{"compound": "[Cu(C5H7O2)(H2O)] in water", "system": "distorted T-shaped, singlet, ligand bound by 2 carbonyl O; ligand, in any protonation state: acetylacetonate", "method": "B3LYP-D4/C-PCM with no outer waters", "shortest bond length from Cu to the ligand's carbonyl O [Å]": 1.943, "longest bond length from Cu to the ligand's carbonyl O [Å]": 2.105, "Cu–OH2 bond length [Å]": 1.986}
{"compound": "[Cu(C5H7O2)(OH)(H2O)2] in water", "system": "square pyramidal, doublet, ligand bound by 2 carbonyl O; ligand, in any protonation state: acetylacetonate", "method": "B3LYP-D4/C-PCM with no outer waters", "shortest bond length from Cu to the ligand's carbonyl O [Å]": 1.945, "longest bond length from Cu to the ligand's carbonyl O [Å]": 1.978, "bond distance between copper and the hydroxyl oxygen [Å]": 1.907, "shortest Cu–OH2 bond length [Å]": 2.095, "longest Cu–water bond distance [Å]": 2.424}